crystal	functional	remark	minimum energy thermochemically required for the reaction at 0 K [eV]
dissociative (e,2e) reaction of gas-phase ZrHF3 leading to neutral ZrF3 and the H⁺ ion	PBE0-D3(BJ)//ωB97X-D3(BJ)	not checked against measurements	16.64
gas-phase electron–TiCl3(OH) collision process yielding the TiCl2(OH)⁺ fragment ion, a neutral Cl atom and 2 free electrons	B2GP-PLYP-D3(BJ)//ωB97X-D3(BJ)	not checked against measurements	12.38
gas-phase dissociative electron attachment e⁻ + BMe → B + CH3⁻	ωB97M-V//ωB97X-D3(BJ)	not checked against measurements	4.00
gas-phase dissociative electron attachment e⁻ + SnF4(SMe2) → SnF3(SMe2) + F⁻	B2GP-PLYP-D3(BJ)//ωB97X-D3(BJ)	not checked against measurements	1.29